First-principles data

Formula  Space group  Case  Theory  Remark  Δγ per 1% of sites (dilute random solution estimate) [mJ/m²]
Ru  No. 194  titanium on a ruthenium site at an I1-type (0001) stacking fault  r²SCAN  this method missed its lab check  -8.7
Rh  Fm-3m  Re on Rh's site at the intrinsic stacking fault on (111)  r²SCAN  this method missed its lab check  -11.7
Al  No. 225  Zr replacing Al at the coherent twin interface with (111) twin plane  r2SCAN (VASP)  this method missed its lab check; the reference site may not be converged; no larger than its uncertainty  1.1
Cu  Fm-3m  Au on Cu's site at the intrinsic stacking fault on (111)  r²SCAN  this method missed its lab check  -0.3